Computed values

According to r²SCAN, orthorhombic Cu$_{4}$HfY$_{2}$Ge$_{4}$ [Immm, no. 71] has a nearest neighbours (Cu–Ge) of 2.41 Å, a nearest neighbours (Hf–Ge) of 2.83 Å and a nearest neighbours (Y–Cu) of 2.95 Å. At the r²SCAN level, orthorhombic V$_{2}$TaTlO$_{8}$ [Pnma, no. 62] shows a mean electron effective mass of 2.60 electron masses. According to HSE06, RuCrO₄ [Cmmm] has a calculated band gap of 0.00 eV. At the HSE06 level, monoclinic TmDy$_{2}$Li$_{3}$Se$_{6}$ [C2/m, no. 12] (remark: 4f levels left out) shows a calculated least direct gap of 2.98 eV. According to r²SCAN, trigonal NaAsTeO$_{6}$ [P$\bar{3}$1c, no. 163] has a quadrupole coupling size (As) of 11.5 MHz, a highest NQR line (As) of 5.73 MHz, a field gradient Vzz (Te) of 4.93 ×10²¹ V/m², a field gradient's asymmetry (Te) of 0.00, a field gradient Vzz (O) of -11.8 ×10²¹ V/m² and a field gradient's asymmetry (O) of 0.97. According to r²SCAN, BaSrPtAg [F-43m] has a calculated band gap of 0.00 eV. According to r²SCAN, tetragonal PtIrFeNb [I$\bar{4}$m2, no. 119] has a states at the Fermi level per eV per atom of its element (Nb 4d) of 0.59, a states at the Fermi level per eV per atom of its element (Fe 3d) of 0.68, a states at the Fermi level per eV per atom of its element (Ir 5d) of 0.32 and a states at the Fermi level per eV per atom of its element (Pt 5d) of 0.15. According to r²SCAN, tetragonal Ga$_{2}$Pd$_{5}$Zr [I4/mmm, no. 139] has a unscreened plasma energy of free electrons of 3.68 eV, a least unscreened plasma energy over polarisations of 3.08 eV, a lowest plasmon of 12.06 eV, a sunlight absorbed by an opaque piece of 45 %, a daylight through a 10 nm film of 16 % and a width of hyperbolic range of 0.00 eV. At the HSE06 level, Tm2SiO5 [P21/c] (remark: 4f levels left out) shows a calculated band gap of 6.52 eV. According to r²SCAN+rVV10, rhombohedral NiCa$_{2}$Ge [R3m, no. 160] has a colour CIELAB (L*) of 74, a colour CIELAB (a*) of 10, a colour CIELAB (b*) of 3 and a colour CIELAB (C*) of 10. At the r²SCAN+rVV10 level, In₂EuAs₂ [P6₃/mmc] shows a sunlight absorbed by an opaque piece of 63 %, a daylight through a 10 nm film of 42 %, a width of hyperbolic range of 0.00 eV and a mean interband ε2 from 800 to 2500 nm of 6.9. At the r²SCAN+rVV10 level, orthorhombic K$_{2}$HI [Pnma, no. 62] shows a field gradient Vzz (H) of 0.019 ×10²¹ V/m², a field gradient's asymmetry (H) of 0.04, a quadrupole coupling size (H) of 0.0013 MHz, a highest NQR line (H) of 0.001 MHz, a field gradient Vzz (I) of -2.24 ×10²¹ V/m² and a field gradient's asymmetry (I) of 0.66. According to r²SCAN, tetragonal Sn$_{3}$Pd$_{4}$YLa$_{2}$ [P$\bar{4}$m2, no. 115] has a calculated band gap with spin-orbit coupling of 0.00 eV. At the r²SCAN level, monoclinic CuYBaS$_{3}$ [P2$_{1}$/m, no. 11] shows a formation energy of -1.96 eV per atom. At the r²SCAN level, Ba2SrMg2 [Cmmm] shows a quadrupole coupling size (Sr) of 10.8 MHz, a highest NQR line (Sr) of 1.77 MHz, a field gradient Vzz (Mg) of 0.12 ×10²¹ V/m², a field gradient's asymmetry (Mg) of 0.49, a quadrupole coupling size (Mg) of 0.569 MHz and a highest NQR line (Mg) of 0.164 MHz. At the r²SCAN level, triclinic K$_{2}$CuSe$_{2}$O$_{8}$ [P$\bar{1}$, no. 2] shows a volume of 17.9 Å³ per atom. According to r²SCAN, orthorhombic IrRu$_{2}$LaB$_{2}$ [Cmmm, no. 65] has an electrons per atom (filled shells, La 5d) of 2.1, a band centre from the Fermi level (filled shells, La 5d) of -2.84 eV, an electrons per atom (filled shells, La 4f) of 0.3, a band centre from the Fermi level (filled shells, La 4f) of -1.64 eV, an electrons per atom (filled shells, Ir 5d) of 7.8 and a band centre from the Fermi level (filled shells, Ir 5d) of -3.25 eV. According to r²SCAN, hexagonal Al$_{2}$PtNiTi$_{2}$ [P$\bar{6}$m2, no. 187] has an elastic constant (C11) of 294 GPa, an elastic constant (C12) of 135 GPa, an elastic constant (C13) of 99.6 GPa, an elastic constant (C33) of 204 GPa and an elastic constant (C44) of 40.2 GPa. According to r²SCAN, tetragonal USr$_{2}$O$_{2}$N$_{2}$ [I4/mmm, no. 139] has a distance to the next valence band of 1.15 eV. According to r²SCAN, rhombohedral Sn$_{4}$Ir$_{3}$ [R$\bar{3}$m, no. 166] has an interband ε2 (0.5 eV) of 33, an interband ε2 (0.75 eV) of 24, an interband ε2 (1 eV) of 34, an interband ε2 (1.25 eV) of 28, an interband ε2 (1.5 eV) of 19 and an interband ε2 (2 eV) of 14. According to r²SCAN, tetragonal BiCa$_{2}$F$_{2}$ [I4/mmm, no. 139] has a states at the Fermi level per eV per atom of its element (Ca 3d) of 0.059, a states at the Fermi level per eV per atom of its element (Bi 6s) of 0.014, a states at the Fermi level per eV per atom of its element (Bi 6p) of 0.43 and a states at the Fermi level per eV per atom of its element (F 2p) of 0.002. At the r²SCAN+rVV10 level, monoclinic BiPCl [C2/m, no. 12] shows a field gradient Vzz (Bi) of 35.4 ×10²¹ V/m², a field gradient's asymmetry (Bi) of 0.75, a quadrupole coupling size (Bi) of 361 MHz, a highest NQR line (Bi) of 57.3 MHz, a field gradient Vzz (P) of 4.64 ×10²¹ V/m² and a field gradient's asymmetry (P) of 0.19. At the r²SCAN level, rhombohedral Sn$_{2}$Ir$_{3}$Hf$_{2}$ [R3m, no. 160] shows an electrons per atom (filled shells, Hf 5d) of 2.9, a band centre from the Fermi level (filled shells, Hf 5d) of -3.70 eV, an electrons per atom (filled shells, Ir 5d) of 8.1, a band centre from the Fermi level (filled shells, Ir 5d) of -3.74 eV, an electrons per atom (filled shells, Sn 5s) of 1.3 and a band centre from the Fermi level (filled shells, Sn 5s) of -9.17 eV. At the r²SCAN level, Ta3GeB [Cmcm] shows a resistivity times mean free path along worst axis of 30.0 ×10⁻¹⁶ Ω m².